We ran HSE06 on Fe_In + H near the interface of amorphous HfO₂ on amorphous In₂O₃ (3.0 Å into the amorphous In2O3 from interface 1) (remark: one site in one model; a metastable level; the glass itself may hold the carrier; not checked against measurements) and found that its E_t − E_v (+2/+1), a-In₂O₃ is 1.21 eV.